Compound & System & Theory & Remark & Result \\
\hline
parallel-stacked SnSe$_2$ (top)/HfSe$_2$ (bottom) bilayer in the AbC AbC configuration & stacking order: bottom → top, anions: uppercase, in-plane lattices: strained to match & rev-vdW-DF2 & not checked against measurements & potential step ΔV (upper minus lower vacuum) -69.9 mV; interlayer C-mode frequency (rigid-layer approximation) 15.0 cm-1; rigid-layer LBM frequency 27.9 cm-1 \\
6-layer stack of InSe in AbbA BccB AbbA BccB AbbA BccB stacking & stacking order: bottom → top, anions: uppercase & HSE06-D3(BJ) on r²SCAN+rVV10 geometries & not checked against measurements & potential step ΔV (upper minus lower vacuum) 0.4 mV; OOP 2D polarization (positive when pointing up) 0.004 pC/m \\
a 5-layer stack of MoS2 in AbA BcB CaC AcA CaC stacking & sites lettered from the bottom, anions in capitals & HSE06-D3(BJ) on r²SCAN+rVV10 geometries & not checked against measurements & potential step ΔV (upper minus lower vacuum) -103.1 mV; OOP 2D polarization (positive when pointing up) -0.913 pC/m \\
bilayer of α-In2Se3-type Ga2Se3 (fourfold side down) in AbBcA BcCaB stacking & stacking order: bottom → top, anions: uppercase & optB86b-vdW & not checked against measurements; rough, as the gap is nearly or fully closed & potential step ΔV (upper minus lower vacuum) -2017.1 mV; interlayer C-mode frequency (rigid-layer approximation) 13.8 cm-1; rigid-layer LBM frequency 22.2 cm-1 \\
bilayer of WSSe (S-W-Se from the bottom) on MoSSe (Se-Mo-S from the bottom) midway between AbA BaB and AbA CbC stacking & stacking order: bottom → top, anions: uppercase, in-plane lattices: strained to match & HSE06-D3(BJ) on r²SCAN+rVV10 geometries & not checked against measurements & potential step ΔV (upper minus lower vacuum) -12.6 mV \\
antiparallel bilayer of CdI2-type ZnCl2 on H-MoTe2 in AbA CbA stacking & stacking order: bottom → top, anions: uppercase, in-plane lattices: strained to match & HSE06-D3(BJ) on r²SCAN+rVV10 geometries & not checked against measurements & potential step ΔV (upper minus lower vacuum) 137.2 mV \\
α-In$_2$Se$_3$ vdW bilayer stacked AbBcA BaCcB with fourfold coordination in the two outer cation planes & ε$_{biaxial}$ = +1%, registry given bottom first, anions in caps & rev-vdW-DF2 & not checked against measurements & potential step ΔV (upper minus lower vacuum) 33.4 mV; interlayer C-mode frequency (rigid-layer approximation) 13.3 cm-1; rigid-layer LBM frequency 22.3 cm-1; difference in mean electrostatic potential at the atomic sites (upper layer minus lower) 34.0 mV \\
a parallel bilayer of H-MoTe2 in AbA BcB stacking & sites lettered from the bottom, anions in capitals & rev-vdW-DF2 & not checked against measurements & potential step ΔV (upper minus lower vacuum) -58.2 mV; interlayer C-mode frequency (rigid-layer approximation) 16.2 cm-1; rigid-layer LBM frequency 24.6 cm-1; splitting between the two highest valence bands at K 68 meV; difference in mean electrostatic potential at the atomic sites (upper layer minus lower) -54.7 mV \\
antiparallel bilayer ZrSe$_2$ with AbC AcB stacking & out-of-plane pressure of 1 GPa, stacking labeled bottom to top, anions in uppercase & rev-vdW-DF2 & not checked against measurements & potential step ΔV (upper minus lower vacuum) 98.7 mV; interlayer C-mode frequency (rigid-layer approximation) 16.3 cm-1; rigid-layer LBM frequency 39.2 cm-1; difference in mean electrostatic potential at the atomic sites (upper layer minus lower) 82.7 mV \\
antiparallel bilayer HfSe$_2$ with AbC AcB stacking & ε$_{biaxial}$ = -2%, registry given bottom first, anions in caps & rev-vdW-DF2 & not checked against measurements; rough, as the gap is nearly or fully closed & potential step ΔV (upper minus lower vacuum) 94.2 mV; interlayer C-mode frequency (rigid-layer approximation) 11.8 cm-1; rigid-layer LBM frequency 27.5 cm-1; difference in mean electrostatic potential at the atomic sites (upper layer minus lower) 80.7 mV \\
polar AbA BcB configuration of parallel bilayer WSe$_2$ & stacking order: bottom → top, anions: uppercase & rev-vdW-DF2 in Quantum ESPRESSO on VASP's geometries & not checked against measurements & potential step ΔV (upper minus lower vacuum) -50.8 mV \\
antiparallel bilayer of WS2 on MoS2 in AbA AcA stacking & stacking order: bottom → top, anions: uppercase, in-plane lattices: strained to match & optB86b-vdW & not checked against measurements & potential step ΔV (upper minus lower vacuum) 16.1 mV \\
a bilayer of H-WSTe (S-W-Te from the bottom) on MoSe2 midway between AbA BcB and AbA CaC stacking & sites lettered from the bottom, anions in capitals, strained to a common lattice & rev-vdW-DF2 & not checked against measurements & potential step ΔV (upper minus lower vacuum) 1369.1 mV \\
antiparallel bilayer SnSe$_2$ with AbC AcB stacking & out-of-plane pressure of 4 GPa, stacking labeled bottom to top, anions in uppercase & HSE06-D3(BJ) on r²SCAN+rVV10 geometries & not checked against measurements & potential step ΔV (upper minus lower vacuum) 50.4 mV \\
a parallel bilayer of SnS2 on HfS2 in AbC BcA stacking & sites lettered from the bottom, anions in capitals, strained to a common lattice & optB86b-vdW & not checked against measurements & potential step ΔV (upper minus lower vacuum) -72.2 mV; interlayer C-mode frequency (rigid-layer approximation) 13.4 cm-1; rigid-layer LBM frequency 31.7 cm-1 \\
polar AbA BcB configuration of parallel bilayer WS$_2$ & out-of-plane pressure of 4 GPa, stacking labeled bottom to top, anions in uppercase & HSE06-D3(BJ) on r²SCAN+rVV10 geometries & not checked against measurements & potential step ΔV (upper minus lower vacuum) -98.2 mV \\
a bilayer of MoSSe (S-Mo-Se from the bottom) on MoSe2 in AbA CbC stacking & sites lettered from the bottom, anions in capitals, strained to a common lattice & HSE06-D3(BJ) on r²SCAN+rVV10 geometries & not checked against measurements & potential step ΔV (upper minus lower vacuum) 700.1 mV \\
an antiparallel bilayer of GaSe-type AlS on H-MoTe2 in AbA BaaB stacking & sites lettered from the bottom, anions in capitals, strained to a common lattice & rev-vdW-DF2 & not checked against measurements & potential step ΔV (upper minus lower vacuum) 40.5 mV; interlayer C-mode frequency (rigid-layer approximation) 18.3 cm-1; rigid-layer LBM frequency 34.2 cm-1 \\
monolayer WSSe (S-W-Se from bottom to top) on monolayer MoSe$_2$ with AbA BcB stacking & stacking order: bottom → top, anions: uppercase, in-plane lattices: strained to match & optB86b-vdW & not checked against measurements & potential step ΔV (upper minus lower vacuum) 600.4 mV; interlayer C-mode frequency (rigid-layer approximation) 17.6 cm-1; rigid-layer LBM frequency 28.4 cm-1 \\
parallel bilayer of Bi2Se3 on InSe in AbbA AbCaB stacking & stacking order: bottom → top, anions: uppercase, in-plane lattices: strained to match & HSE06-D3(BJ) on r²SCAN+rVV10 geometries & not checked against measurements; rough at this method's coarser settings & potential step ΔV (upper minus lower vacuum) -29.0 mV \\
a parallel bilayer of HfS2 on ZrS2 in AbC CaB stacking & sites lettered from the bottom, anions in capitals, strained to a common lattice & HSE06-D3(BJ) on r²SCAN+rVV10 geometries & not checked against measurements & potential step ΔV (upper minus lower vacuum) 22.2 mV \\
a bilayer of GaSe-type Ga2SSe (Se-Ga-Ga-S from the bottom) on H-MoTe2 in AbA CaaC stacking & sites lettered from the bottom, anions in capitals, strained to a common lattice & HSE06-D3(BJ) on r²SCAN+rVV10 geometries & not checked against measurements & potential step ΔV (upper minus lower vacuum) -137.1 mV \\
three-layer MoSe$_2$/MoSe$_2$/WSe$_2$ van der Waals heterostructure in the AbA CaC AcA configuration (listed from the bottom up) & stacking order: bottom → top, anions: uppercase, in-plane lattices: strained to match & HSE06-D3(BJ) on r²SCAN+rVV10 geometries & not checked against measurements & potential step ΔV (upper minus lower vacuum) 75.4 mV; OOP 2D polarization (positive when pointing up) 0.668 pC/m \\
polar AbA BcB configuration of parallel bilayer MoSe$_2$ & stacking order: bottom → top, anions: uppercase & rev-vdW-DF2 in Quantum ESPRESSO on VASP's geometries & not checked against measurements & potential step ΔV (upper minus lower vacuum) -51.7 mV \\